DFT results

Crystal, Case, Method, Remark, Result
"SiH₂(OH)-GeH₃ + H₂O₂ reaction in water (Si–Ge bond oxidation, cluster model of SiGe)", "stepwise oxidation mechanism, 3 additional explicit waters, etchant concentration 1 mol/L", PBE0-D3(BJ)/SMD//B3LYP-D4, this method missed its lab check; the change with temperature is unreliable; ωB97M-V's barriers for Ge and SiGe are far above those from measured etch rates, log10(k_Eyring/s⁻¹) per bond at 80 °C with 1 mol/L etchant -0.6
aqueous cleavage of the Ge-Ge bond of GeH2(GeH3)-GeH3 (a cluster model of germanium) by water (helped by F⁻), "adduct-free direct pathway, 1 M etchant, 3 added explicit waters", r2SCAN-D4/SMD//B3LYP-D4, this method missed its lab check; the change with temperature is unreliable; ωB97M-V's barriers for Ge and SiGe are far above those from measured etch rates, log10(k_Eyring/s⁻¹) per bond at 80 °C with 1 mol/L etchant -10.2
"aqueous oxidation of the Si-Si bond of SiH(OH)-Si on an edge of a ten-atom cage cut from silicon and capped with H, as on a (100) face (a cluster model of silicon) by peracetic acid", "stepwise oxidation mechanism, 3 additional explicit waters, etchant concentration 1 mol/L", PBE0-D3(BJ)/SMD//B3LYP-D4, this method missed its lab check; the change with temperature is unreliable; a lower path may exist, log10(k_Eyring/s⁻¹) per bond at 80 °C with 1 mol/L etchant 0.3
cleavage by aqueous HBr of the Ti–N bond in a Ti(OH)₃-NHTi(OH)₃ cluster modeling the oxidized surface of titanium nitride, "pathway with the new ligand coordinating to the metal first, 3 additional explicit waters, preformed etchant complex at 1 mol/L", ωB97M-V/C-PCM//B3LYP-D4, "this method missed its lab check; the change with temperature is unreliable; the metal has fewer neighbors than in many solids, so may react far more easily than its film; the metal may hold too few waters; ωB97M-V's barriers on metals are below measured ones; forms with a further bridge, which can be much lower, were left out", decadic logarithm of the Eyring–Polanyi rate per bond in s⁻¹ at 80 °C with the pre-formed etchant complex at 1 mol dm⁻³ 7.8
the aqueous oxidation of the Ga-Sb bond of GaCl2(H2O)-SbH2 (a cluster model of GaSb) by Br2, "3 further explicit waters, etchant at 1 mol/L, multistep oxidation", r2SCAN-D4/SMD//B3LYP-D4, "this method missed its lab check; the change with temperature is unreliable; rough, as its top isn't a saddle; B3LYP-D4 and ωB97M-V disagree, so the saddle may be misplaced; the metal has fewer neighbors than in many solids, so may react far more easily than its film; the metal may hold too few waters; ωB97M-V's barriers on metals are below measured ones", log10(k_Eyring/s⁻¹) per bond at 80 °C with 1 mol/L etchant 8.3
HBr-mediated Ga–O bond scission in the Ga₂O₃ model cluster Ga(OH)₂(H₂O)-OGa(OH)₂(H₂O) in water, "pathway with the new ligand coordinating to the metal first, 3 additional explicit waters, preformed etchant complex at 1 mol/L", r2SCAN-D4/SMD//B3LYP-D4, "this method missed its lab check; the change with temperature is unreliable; the metal has fewer neighbors than in many solids, so may react far more easily than its film; the metal may hold too few waters; ωB97M-V's barriers on metals are below measured ones; forms with a further bridge, which can be much lower, were left out", decadic logarithm of the Eyring–Polanyi rate per bond in s⁻¹ at 80 °C with the pre-formed etchant complex at 1 mol dm⁻³ 7.5
HF-induced Ge–H bond breaking in the SiGe model cluster Ge(SiH₃)₂(OH)–H in water, "associative pathway, 3 additional explicit waters, etchant concentration 1 mol/L", ωB97M-V/C-PCM//B3LYP-D4, this method missed its lab check; the change with temperature is unreliable; ωB97M-V's barriers for Ge and SiGe are far above those from measured etch rates, log10(k_Eyring/s⁻¹) per bond at 80 °C with 1 mol/L etchant -8.3
Si-C hydrolysis step in acidic wet etching of low-k OSG (modeled by the SiF₃-CH₃ cluster) with aqueous H₃O⁺, "associative pathway, 2 additional explicit waters, etchant concentration 1 mol/L", DLPNO-CCSD(T)/CBS//B3LYP-D4 plus ωB97M-V/SMD solvation, "this method missed its lab check; the change with temperature is unreliable; probably too high, as the hydronium must stay beside the bond", log10(k_Eyring/s⁻¹) per bond at 80 °C with 1 mol/L etchant -18.0; log10(k_Eyring/s⁻¹) per bond at 160 °C with 1 mol/L etchant -13.9
hydrolytic B-O cleavage of B(OH)₂-OSi(OH)₃ (a cluster representing borosilicate glass) by aqueous acid (H₃O⁺), "associative pathway, 3 additional explicit waters, etchant concentration 1 mol/L", r2SCAN-D4/SMD//B3LYP-D4, "this method missed its lab check; the change with temperature is unreliable; probably too high, as the hydronium must stay beside the bond", log10(k_Eyring/s⁻¹) per bond at 80 °C with 1 mol/L etchant 0.8; log10(k_Eyring/s⁻¹) per bond at 160 °C with 1 mol/L etchant 1.0
Sn-O hydrolysis step in acidic wet etching of SnO₂ (modeled by the Sn(OH)₃-OSn(OH)₃ cluster) with aqueous H₃O⁺, hydrolysis in 1 M etchant with 6 extra explicit solvent waters, PBE0-D3(BJ)/SMD//B3LYP-D4, "this method missed its lab check; the change with temperature is unreliable; the metal has fewer neighbors than in many solids, so may react far more easily than its film; the metal may hold too few waters; ωB97M-V's barriers on metals are below measured ones; forms with a further bridge, which can be much lower, were left out", log10(k_Eyring/s⁻¹) per bond at 80 °C with 1 mol/L etchant 7.2; log10(k_Eyring/s⁻¹) per bond at 160 °C with 1 mol/L etchant 8.3
OH⁻-induced splitting of Si(OSiH₃)(OH)₂-OSiH₃ (SiO₂ model cluster) at its Si–O bond under aqueous conditions, "associative pathway, 3 additional explicit waters, etchant concentration 1 mol/L", DLPNO-CCSD(T)/CBS//B3LYP-D4 plus ωB97M-V/SMD solvation, this method missed its lab check; the change with temperature is unreliable, log10(k_Eyring/s⁻¹) per bond at 80 °C with 1 mol/L etchant 4.1
NH₂O⁻-induced splitting of SiF₃-OSi(OH)₃ (SiO₂ model cluster) at its Si–O bond under aqueous conditions, "associative pathway, 3 additional explicit waters, etchant concentration 1 mol/L", r2SCAN-D4/SMD//B3LYP-D4, this method missed its lab check; the change with temperature is unreliable, log10(k_Eyring/s⁻¹) per bond at 80 °C with 1 mol/L etchant 5.1